{"formula": "α-cristobalite SiO2 (101) with silanol number α_OH = 4.9 nm⁻² (single silanols)", "case": "O atom (in CH3AlClO3; bonded to O and C; accepting an H bond from O) of the adsorbed product of the step O-AlMeCl* + O3 → O-AlCl(CH2-OOOH)* (earlier: AlMe2Cl monomer binds at O-H and loses Me as CH4), 0.61 nm⁻² coverage", "xc": "HSE06 ΔSCF on r2SCAN+rVV10 geometries", "remark": "not checked against measurements; the product may have lower forms", "O 1s core-level shift with respect to O bound to another O in gaseous O3 [eV]": -1.77}
{"formula": "elementary step CH3OH* → CH3O* + H* on I-covered Mo(110) with 6.2 preadsorbed I atoms per nm²", "case": "1.12 nm² surface supercell", "xc": "optB88-vdW//rev-vdW-DF2", "remark": "not checked against measurements", "reaction energy at infinite separation of the adsorbed species [eV]": -1.37}
{"formula": "Si2 Ti1", "sg": "Cmcm", "case": "sulfur interstitial, energetically preferred site, S with 3 Si and 2 Ti neighbors", "xc": "r2SCAN", "remark": "rough, from a coarse k-mesh", "V_rel [Å3]": 25.1}
{"formula": "Al1 N1", "case": "substitutional titanium on the aluminum site next to substitutional zirconium on the aluminum site, charge 0, spin 1, about Cs symmetry, nucleus: Ti with 4 N at 1.99 to 2.10 Å, part of the defect and with the most spin", "xc": "PBEsol on HSE06 geometries", "remark": "the ground state is unsure", "Voronoi spin population of the atom [electrons]": 0.962}
{"formula": "bare tetragonal SrTiO3(001), TiO2-ended", "case": "ordered monolayer of the sulfonic acid C12H26O3S (R-SO3H → RSO3* + H*, R = dodecyl, H* on a surface anion), 3.3 molecules per square nanometre, with 1 in the computational cell", "xc": "r2SCAN+rVV10 on rev-vdW-DF2 geometries", "remark": "not checked against measurements", "energy of reaction per attached molecule starting from the unfunctionalised substrate and the gas (negative if downhill) [eV]": -3.96}
{"formula": "bixbyite In2O3", "sg": "Ia-3", "case": "substitutional cadmium on the indium site, 6-fold O-coordinated In site, mean distance 2.19 Å, total magnetic moment 1 μB for q = 0 and 0 μB for q = -1", "xc": "DD-r2SCAN", "remark": "the host also self-traps holes; such values missed their lab check", "vertical emission energy for recombination of a valence band hole with the defect in charge state -1 [eV]": 0.66, "vertical optical ionization energy, hole to the valence band, initial charge state 0 [eV]": 1.93}
{"formula": "monoclinic HfO2", "sg": "P21/c", "case": "Lu on Hf's site next to a vacancy of O, charge 0, spin 1/2, on the O site with 3 Hf at a mean 2.08 Å, about C1 symmetry, nucleus: Hf with 6 O at 2.04 to 2.23 Å, 3.44 Å from the atom with the most spin", "xc": "r2SCAN on HSE06 geometries", "Voronoi spin population of the atom [electrons]": 0.205}
{"formula": "(44-81) twin boundary of TaN with the WC structure", "xc": "PBEsol + Landauer transport", "remark": "the same calculation in r2SCAN missed its lab check on pure metals' clean boundaries; a lower structure may exist; sensitive to the cell, as the crystal has few channels", "specific resistance [fΩ m²]": 63.9, "average probability of electron reflection [%]": 74.3, "Landauer conductance per unit area [×10¹⁵ S/m²]": 0.01163}
{"formula": "clean InAs(110) surface", "case": "etch step (*As)2(*AsBr)InBr → the surface without it + InBr(g) (InBr leaving; once the site has reacted with 1 Br2), surface unit cell of 1.57 nm²", "xc": "r2SCAN+rVV10", "remark": "the saddle covers only part of the step", "ΔE_ZPE for the activation barrier [eV]": -0.03}
{"formula": "perovskite modification of NaTaO3", "case": "(110) film at +2% biaxial strain, space group Pna21", "xc": "PBEsol", "remark": "not checked against measurements", "deformation energy vs. the unstressed lattice [meV per formula unit]": 32.3, "mean in-plane stress σ_∥ (tension positive) [GPa]": 4.7}
{"formula": "amorphous In-Ga-Zn oxide (In:Ga:Zn = 2:1:2)", "case": "O atom (bonded to 1 In and 3 Zn; 3.55 Å from the defect) at two interstitial H from a split H2 (charge 0; as one H on metal and a hydroxyl; the metals nearest to either H are Zn at 1.6 Å, In at 2.7 Å, In at 2.8 Å, Zn at 2.8 Å and In at 3.1 Å)", "xc": "r2SCAN", "remark": "such values missed their lab check; a learned potential made the glass", "¹⁷O quadrupole coupling C_Q (eQV_zz/h) [MHz]": 3.09, "EFG asymmetry parameter η": 0.47}
{"formula": "gas-phase protolysis Ti(N(CH3)2)2Cl2 + CH3OH → Ti(N(CH3)2)2(CH3O)Cl + HCl", "xc": "r2SCAN-D4//ωB97X-D3(BJ)", "remark": "the same calculation in ωB97M-V missed its lab check on activation energies; the saddle lies below the separated products", "ΔH‡(298 K) relative to separated reactants on the singlet surface [kJ mol⁻¹]": 1.9}
{"formula": "amorphous InGaZnO4 (cooled at 3 K/ps)", "case": "In atom (bonded to 5 O; 2.94 Å from the defect) at interstitial H (charge +1; as a hydroxyl; nearest metals Zn at 2.3 Å, Zn at 2.4 Å, Zn at 2.5 Å, Ga at 2.6 Å and In at 2.9 Å)", "xc": "r2SCAN", "remark": "not checked against measurements; a learned potential made the glass; includes a lasting rearrangement of the glass; without the cell's charged background, about 0.2 eV higher per unit of positive charge; with the core hole its sign may differ", "initial-state In 1s core-level binding energy shift relative to the In average in the defect-free film [eV]": -0.23, "initial-state In 1s core-level binding energy shift relative to the same atom in the defect-free structure [eV]": 0.01}
{"formula": "reaction 13 Al(CH3)3(g) + 5/2 [NiCl2]2(g) → Ni5Al3(s) + 10 Al(CH3)2Cl(g) + 19 CH3(g)", "xc": "ωB97M(2) with measured sublimation enthalpies and rev-vdW-DF2's formation energy of the solid", "remark": "the same calculation in ωB97M-V missed its lab check", "reaction enthalpy at 298 K [eV]": 14.86}
{"formula": "unsupported 6-cation-layer (111) slab cleaved from ferroelectric o-ZrO2 (Pca21)", "case": "P along c, +P face capped with 1 OH⁻ and −P face with 1 H⁺, 1 Sr substituting Zr plus 1 O vacancy per 46 Å² cell, dopants in the top cation layer of the +P face", "xc": "r2SCAN on r2SCAN+rVV10 geometries", "remark": "the same calculation in r2SCAN+rVV10 missed its lab check; includes a lasting rearrangement of the host; the doped film is only metastable with the dopants in the middle", "dopant segregation energy referenced to the mid-film site, negative when segregation is favored [eV per Sr]": -2.725}
{"formula": "Al4Sb3As", "sg": "P-43m", "case": "Ru on Al's site, an ordered alloy", "xc": "r2SCAN+rVV10", "remark": "the spin is unsure", "number of unpaired electrons (q = +1)": 0.0, "number of unpaired electrons (q = 0)": 1, "Ru site-projected magnetic moment inside the PAW augmentation sphere, defect charge 0 [μB]": 0.60}
{"formula": "aqueous reaction H3PO4 + Al(OH)2(NHAlCl2(H2O))(H2O) → P(O)(OH)2(OAlCl2(H2O)) + Al(OH)2(NH2)(H2O)", "case": "1 molar in pure water, molecules treated as undissociated, explicit solvent omitted", "xc": "DLPNO-CCSD(T)/CBS//B3LYP-D4 plus ωB97M-V/SMD solvation", "remark": "checked against only a few measurements", "ΔG_rxn at 25 °C [kJ mol⁻¹]": -61.6}
{"formula": "zinc-blende SiGe", "case": "manganese interstitial, an ordered alloy, charge +2, spin 5/2, about Td symmetry, nucleus: Si with 4 Ge at 2.40 Å, 4.63 Å from the atom with the most spin, mean of 12 alike", "xc": "DD-PBE0 on HSE06 geometries", "remark": "the isotropic part lacks core polarization", "isotropic ²⁹Si hyperfine parameter A_iso [MHz]": -1.39, "anisotropic HF interaction constant b for ²⁹Si (defined by A∥ = a + 2b) [MHz]": -0.25}
{"formula": "gas-phase dissociative ionization e⁻ + SeMe(tBu) → Se(tBu) + CH3⁺ + 2 e⁻", "xc": "ωB97M-V//ωB97X-D3(BJ)", "remark": "not checked against measurements", "thermochemical threshold E_th(0 K) [eV]": 12.37}
{"formula": "gas-phase abstraction Ta((CH3)3CN)(N(CH3)2)3 + OH → Ta(CH3C(CH2)(CH3)N)(N(CH3)2)3 + H2O", "xc": "ωB97M-V//ωB97X-D3(BJ)", "Eckart transmission coefficient for the highest-energy transition state at 100 °C": 1, "Eckart transmission coefficient for the highest-energy transition state at 200 °C": 1, "Eckart transmission coefficient for the highest-energy transition state at 300 °C": 1, "Eckart transmission coefficient for the highest-energy transition state at 400 °C": 1}
{"formula": "amorphous hydrogenated carbon (a-C:H) containing 36 at.% hydrogen (C96H54 model)", "case": "reaction C=C + HBr → C(Br)-CH of one molecule with one C=C bond, at one 1.34 Å bond picked for a low transition state, with the attacked C bonded to 3 C, and the double bond's other C to 1 H and 2 C at angles of 119° and 126° to the bond, in the product", "xc": "r2SCAN+rVV10", "remark": "the glass is a bond-switching model", "distance from the attacked C to the double bond's other C [Å]": 1.51, "r(C_attacked–Br_molecule) [Å]": 2.06, "distance between the attacking molecule's bromine and the transferring hydrogen [Å]": 2.86, "distance from the double bond's other C to the transferred H [Å]": 1.10}
{"formula": "bare (-111) surface of monoclinic ZrO2", "case": "Cl atom (in Cl3Ti; bonded to Ti, and to Zr of the surface) of the adsorbed product of the step TiCl3* → TiCl2* + Cl* (earlier: TiCl4 dissociates at its bond to Cl), 0.75 nm⁻² coverage", "xc": "r2SCAN ΔSCF on r2SCAN+rVV10 geometries", "remark": "not checked against measurements; the product may have lower forms", "Cl 2p3/2 binding energy shift relative to Cl bonded to Ti in gas-phase TiCl4 [eV]": -1.68, "initial-state component of the Cl 2p3/2 binding energy shift with respect to Cl bound to Ti in gaseous TiCl4 [eV]": -0.51, "Cl 2p3/2 core-level shift minus its initial-state part, relative to Cl bonded to Ti in gas-phase TiCl4 [eV]": -1.17}
{"formula": "clean InP(110)", "case": "band of the torsion of CH3 bonded to N (mixed with the skeletal bend at N bonded to two C and In; skeletal bend at In bonded to N and three P; one mode per cell) at the reacting site after the step SiMe3(NMe2) → SiMe3* + NMe2*, 1.5 nm² supercell", "xc": "PBEsol", "remark": "not checked against measurements; the product may have lower forms", "I_IR per cell (E ⊥ surface) [km/mol]": 3.2}
{"formula": "zinc-blende ZnS", "sg": "F-43m", "case": "Ti on Zn's site, charge +2", "xc": "r2SCAN", "remark": "such values missed their lab check, which had only other elements", "initial-state E_B(defective) − E_B(pristine) for S 2p, averaged over 4 atoms 2.3 Å from the defect center [eV]": 1.28, "initial-state E_B(defective) − E_B(pristine) for Zn 2p, averaged over 11 atoms 3.9 Å from the defect center [eV]": 0.89}
{"formula": "Al1 Ni3", "sg": "Pm-3m", "case": "L1_2 structure, uniaxial tension along [111], all other stress components relaxed", "xc": "PBEsol", "lateral strain in the [1-10] direction at 1% elongation [%]": -0.2, "lateral strain in the [1-10] direction at 2.5% elongation [%]": -0.5, "lateral strain in the [1-10] direction at 5% elongation [%]": -0.9, "lateral strain in the [1-10] direction at 7.5% elongation [%]": -1.2, "lateral strain in the [1-10] direction at 10% elongation [%]": -1.6}
{"formula": "gaseous TiMeF3", "case": "name: trifluoro(methyl)titanium", "xc": "binary-encounter-Bethe (BEB) theory on G0W0 levels//ωB97X-D3(BJ)", "remark": "not checked against measurements", "total EI cross section (100 eV) [Å²]": 9.69, "total EI cross section (200 eV) [Å²]": 8.59, "total EI cross section (500 eV) [Å²]": 5.53, "total EI cross section (1000 eV) [Å²]": 3.49}
{"formula": "a-InGaZnO (In:Ga:Zn = 2:3:1)", "case": "Zn atom (bonded to 4 O; 3.22 Å from the defect) at an O vacancy (charge 0; the missing O was bonded to 2 Ga and 1 Zn; nearest metals Ga at 1.5 Å, Zn at 1.8 Å, In at 2.5 Å, Ga at 3.0 Å and Zn at 3.2 Å)", "xc": "r2SCAN", "remark": "such values missed their lab check; a learned potential made the glass", "C_Q (e²qQ/h) of ⁶⁷Zn [MHz]": -29.4, "EFG asymmetry parameter η": 0.68}
{"formula": "vapor-phase addition of N2H4 to MoO2(C5H7O2)2 to form MoO(NH2NH)(C5H7O2)2(OH)", "case": "acac: acetylacetonate", "xc": "transition-state theory with Eckart tunneling on r2SCAN-D4//ωB97X-D3(BJ)", "remark": "not checked against measurements; part of the path wasn't followed, so the barrier may be higher; may be far slower at low pressure", "log10(k_∞/cm³ molecule⁻¹ s⁻¹) at 100 °C": -26.1, "log10(k_∞/cm³ molecule⁻¹ s⁻¹) at 200 °C": -24.0, "log10(k_∞/cm³ molecule⁻¹ s⁻¹) at 300 °C": -22.4, "log10(k_∞/cm³ molecule⁻¹ s⁻¹) at 400 °C": -21.3}
{"formula": "Me-amd adsorbed on Al/Cu-terminated η2-CuAl(001) (axes b < c < a)", "case": "Me-amd: N,N'-dimethylacetamidinate", "xc": "rev-vdW-DF2", "remark": "this method missed its lab check", "formation energy relative to CH4(g), NH3(g) and H2(g) [eV]": 2.12}
{"formula": "amorphous Ga-Zn-O with Ga:Zn = 1:1", "case": "O atom (bonded to 2 Ga and 1 Zn; 3.79 Å from the defect) at an O vacancy (charge +2; the missing O was bonded to 2 Ga and 1 Zn; nearest metals Ga at 2.0 Å, Ga at 2.4 Å, Zn at 2.7 Å, Ga at 3.5 Å and Ga at 3.7 Å)", "xc": "r2SCAN", "remark": "not checked against measurements; a learned potential made the glass; without the cell's charged background, about 0.2 eV higher per unit of positive charge; with the core hole its sign may differ", "initial-state O 1s core-level binding energy shift relative to the O average in the defect-free film [eV]": 0.22, "initial-state O 1s core-level binding energy shift relative to the same atom in the defect-free structure [eV]": 0.14}
{"formula": "interstitial H near the interface of SiO2 on Si0.5Ge0.5(001) strained to Si", "case": "4.0 Å into the Si0.5Ge0.5 from interface 2, bonded to 2 Si at charge +1, bonded to 1 Si at charge -1", "xc": "HSE06", "remark": "one site in one model; a metastable level; this method missed its lab check", "0/-1 CTL relative to the Si0.5Ge0.5 VBM [eV]": 0.11, "E_c − E(0/-1), Si0.5Ge0.5 [eV]": 0.63, "(0/-1) charge transition level above the a-SiO2 VBM [eV]": 4.80, "trap level (0/-1) below E_C of a-SiO2 [eV]": 2.67}
{"formula": "the reactant complex of the gas-phase protolysis Ta(CH3)3Cl2 + HBr → Ta(CH3)3BrCl + HCl", "case": "singlet", "xc": "PBE0-D3(BJ)//ωB97X-D3(BJ)", "remark": "not checked against measurements", "H(298 K) − ΣH(free reactants, 298 K) [kJ mol⁻¹]": -11.8}